Formula & Space group & Method & Remark & Electron effective mass [mₑ] \\
\hline
Cs2Ag2TiSe4 & C222 & HSE06 & - & 0.76 \\
MgAu2SiSe4 & I-42m & r2SCAN & doubtful: the gap is so narrow that the bands may be inverted & 0.06 \\